Compound  Space group  System  experiment  Method  Remark  Result
CuInW2O8  P2  neutral W vacancy (site 2 of 2), 24-atom cell, from the pure elements  -  r2SCAN+rVV10  -  formation energy 12.7 eV
α-V2O5  Pmmn  P incorporated on the O sublattice (P_{O}) (2-fold site), substitution level 1/20  undoped V2O5 (Pmmn): band gap 2.1 eV  DFT-HSE06  doubtful  calculated largest energy gap near the Fermi level 0.750 eV
ZnReF6  R-3  -  -  BLYP  -  maximum atom-resolved spin moment 2.346 μB
ScRh2Si2  I4/mmm  (100)-oriented surface, 5.9 Å thick film  -  DFT-r2SCAN  -  average DOS within approximately ±0.2 eV of the Fermi level 0.477 states/eV per atom
YBiMo2N6  C2/c  -  -  DFT-r2SCAN  -  mean atomic volume 15 Å³/atom
ordered Ba0.75Sr0.25  P-6m2  La incorporated on the Ba sublattice (LaBa) (next to 12 Ba), substitution level 1/27  -  DFT-r2SCAN  -  average DOS within approximately ±0.4 eV of the Fermi level 1.693 states/eV per atom
Ba8Pd3Cu  R-3m  -  -  r2SCAN+D3(BJ)-ATM  -  average DOS within approximately ±0.4 eV of the Fermi level 0.771 states/eV per atom
Mg2Zr2Ti  I4/mmm  -  -  DFT-r2SCAN  -  average DOS within approximately ±0.4 eV of the Fermi level 0.688 states/eV per atom
BaAg2SiSTe3  P1  -  -  DFT-PBEsol  -  G_VRH 13.58 GPa; Young's modulus E in the Hill approximation 35.24 GPa; ν (Hill average) 0.297
Sc2NiAl8  P4/mmm  neutral Ni antisite on the Sc site (NiSc), pure-element reservoirs, 44-atom supercell  -  DFT-r2SCAN  -  formation energy 2.0 eV
Ca2Au4Ga3Sn  P-4m2  neutral Au-site vacancy (VAu) (site 2 of 3), pure-element reservoirs, 30-atom supercell  -  AM05  doubtful: it includes the strain energy of another functional's geometry  formation energy 1.1 eV
Pd13In3  Amm2  Ga incorporated on the In sublattice (GaIn) (next to 1 In and 11 Pd), substitution level 1/6  -  DFT-r2SCAN  -  unit-cell parameter a 8.146 Å; unit-cell parameter b 7.505 Å; c 8.161 Å; average nearest-neighbor distance at the 12-coordinate dopant site 2.777 Å; relative change in volume per atom -0.998 %
USiS  P4/nmm  neutral H interstitial (H_{i}), 24 atoms/cell  -  PBEsol+D4  -  average DOS within approximately ±0.4 eV of the Fermi level 1.538 states/eV per atom; electron spin polarization in an energy window around E_F 52.67 %; cell spin magnetic moment 13.93 μB; maximum atom-resolved spin moment 1.433 μB
TiNb4C4  I4/m  -  -  DFT-r2SCAN  -  average DOS within approximately ±0.4 eV of the Fermi level 0.405 states/eV per atom
TaWNi12Ga2  I4/mmm  -  -  DFT-PBEsol  -  mean atomic volume 11 Å³/atom
Cs4O5At  I4  N incorporated on the O sublattice (NO) (site 2 of 2), substitution level 1/15  -  DFT-PBEsol  -  average DOS within approximately ±0.4 eV of the Fermi level 0.267 states/eV per atom
FeGe2  I4/mcm  Hf substituting for Fe, 1 in 8  -  DFT-PBEsol  -  average DOS within approximately ±0.4 eV of the Fermi level 0.562 states/eV per atom; electron spin polarization in an energy window around E_F -29.22 %; maximum atom-resolved spin moment 1.774 μB
CsCl-type PdAl  -  Hf incorporated on the Pd sublattice (HfPd), 12.5% Hf substitution  -  DFT-r2SCAN  doubtful: the k-mesh, or the interpolation on it, may be too coarse  average nearest-neighbor distance at the 8-coordinate dopant site 2.763 Å
VIr3In2  P4/mmm  -  -  SevenNet-0 (machine-learned potential)  -  c44 58.59 GPa; ν (Hill average) 0.439; longitudinal wave speed c_L in a polycrystal 3.865 km s⁻¹; v_t (polycrystal) 1.276 km s⁻¹; Debye temperature Θ_D from the average sound velocity 170.0 K
CaCu2O3  Pmmn  -  -  DFT-r2SCAN  -  mean atomic volume 12 Å³/atom
SnGeSeTe  R3m  (11-20)-oriented surface, 4.2 Å thick film  -  HSEsol  -  calculated min. direct gap 1.823 eV
ScPtGa  Pnma  Ta incorporated on the Sc sublattice (TaSc), substitution level 1/8  -  DFT-r2SCAN  -  unit-cell parameter a 6.265 Å; unit-cell parameter b 4.332 Å; c 7.523 Å; average nearest-neighbor distance at the 14-coordinate dopant site 2.962 Å; relative change in volume per atom -1.554 %
ZrV6Sn4  C2/m  neutral V-on-Sn antisite (10-fold site), 33-atom cell  -  DFT-r2SCAN  -  average outward relaxation of the first-neighbor shell around the defect -0.077 Å; maximum displacement of a host atom from its unrelaxed position 0.217 Å
Pt4GaSn  P4/mmm  -  -  MACE-MPA-0 (machine-learned potential)  -  mean atomic volume 18 Å³/atom